Simulation summary

Compound  Space group  Case  Theory  Work function [eV]
(110)-oriented Cs₂PdPt₂Se₄ surface  Fmmm, no. 69  8.6 Å thin film  DFT-PBEsol  4.28